First-principles data

InGaS3 (space group P-3m1) | HSE06+D3 | formation energy from the elements: -0.74 eV atom⁻¹
Na3GaF6 (space group P21/c) | DFT-r2SCAN | formation energy from the elements: -3.02 eV atom⁻¹